Computed values

At the RPBE//r2SCAN+rVV10 level, the reaction Hf* + 4 F* + 2 Al(CH3)3(g) → Hf vacancy + HfF2(CH3)2(g) + 2 AlF(CH3)2(g) at a top Hf atom (originally bonded to 6 F) on amorphous-phase HfOF$_{2}$ (surface area of 1.39 nm² per cell) (remark: r2SCAN+rVV10 missed its lab check on which materials etch; one site of one small amorphous model) shows an overall reaction energy per atom removed of 1.19 eV.
At the transition-state theory on rev-vdW-DF2//r2SCAN+rVV10 level, the etch step (*O)3Si(OH) + H2O(g) → (*O)2Si(OH)2 + *OH (H2O breaking the Si-O back bond) on silylated a-SiO$_{2}$ (OSiMe3: 2.1 nm⁻², OH: 2.1 nm⁻²) (reacting Si initially has O nearest neighbors at 1.60, 1.61, 1.62 and 1.65 Å and loses its bond to the one at 1.65 Å, 1.45 nm² cell) (remark: r2SCAN+rVV10 missed its lab check on barriers; a higher saddle may lie on the way; one patch of a glass that a learned potential made; one site of one small amorphous model) shows a log10 of the rate of crossing the barrier in s⁻¹ (from the gas at 1 Torr, per free site, 25 °C) of -14.3, a log10 of the rate of crossing the barrier in s⁻¹ (from the gas at 1 Torr, per free site, 250 °C) of -7.4, a log10 of the rate of crossing the barrier in s⁻¹ (from the gas at 1 Torr, per free site, 600 °C) of -3.6, a log10 of the rate constant of crossing the barrier in s⁻¹ (from the adsorbed state, 25 °C) of -11.6, a log10 of the rate constant of crossing the barrier in s⁻¹ (from the adsorbed state, 250 °C) of -1.5 and a log10 of the rate constant of crossing the barrier in s⁻¹ (from the adsorbed state, 600 °C) of 3.9.
According to r2SCAN+rVV10, an unsupported (101) nanosheet comprising 5 cationic layers of t-ZrO$_{2}$ (P42/nmc) (indices based on a 3.6 × 3.6 × 5.2 Å unit cell, F substituted for 4 O per 45 Å² on each face, 2 F per O removed) (remark: not checked against measurements; it may have no barrier to the lower form; only metastable) has a spacing between cation layers 1 and 2 (counted from the surface, mean of both faces) of 3.236 Å and a spacing between cation layers 2 and 3 (counted from the surface, mean of both faces) of 3.008 Å.
At the PBE0-D3(BJ)//ωB97X-D3(BJ) level, Ta(SiH$_{3}$)Cl$_{4}$ → Ta(SiH$_{3}$)Cl$_{3}$ + Cl (gas phase) (remark: not checked against measurements) shows a bond dissociation energy at 0 K of 3.88 eV.
At the DFT (r2SCAN) level, h-BN-like Al$_{0.67}$Sc$_{0.33}$N with 16.7% B substitution on the cation sublattice, layers constrained to be planar (-1% biaxial strain relative to the wurtzite phase's (0001) plane, one Al$_{24}$Sc$_{16}$B$_{8}$N$_{48}$ SQS cell) (remark: not checked against measurements) shows an energy relative to the wurtzite film of 234.6 meV per formula unit.
At the DFT (r2SCAN) level, a chromium-on-aluminum substitution (Cr$_\text{Al}$) in tetragonal copper dialuminide (CuAl$_{2}$) [I4/mcm] (chemical-potential range limited by precipitation of the pure elements or by vacancies forming spontaneously, without other compounds as competing phases) (remark: not checked against measurements) shows a solution energy (Cu-rich, Cr from bulk Cr) of 0.26 eV and a solution energy (Al-rich, Cr from bulk Cr) of 0.50 eV.
According to HSE06 ΔSCF on r2SCAN geometries, an O atom (neighbours In at 2.05 Å (which has 5 O), In at 2.11 Å (5 O), In at 2.14 Å (4 O); 3.02 Å from the defect) at an O vacancy (charge 0; the missing O was bonded to 1 In and 2 Ga; nearest metals In at 1.6 Å, Ga at 1.7 Å, Ga at 2.9 Å, In at 3.1 Å and Zn at 3.4 Å) in amorphous indium gallium zinc oxide with an atomic ratio of In:Ga:Zn = 1:2:1 (remark: not checked against measurements; a learned potential made the glass; includes a lasting rearrangement of the glass) has a core-level O 1s binding-energy shift (relative to its element's mean in the defect-free film) of -1.16 eV.
At the ωB97M-V//ωB97X-D3(BJ) level, gaseous SiMe2(tBu) (name: (tert-butyl)dimethylsilicon) (remark: not checked against measurements) shows a vertical ionization energy of 6.92 eV, an adiabatic ionization energy of 5.90 eV, a vertical electron affinity of 0.42 eV and an anion vertical detachment energy of 1.55 eV.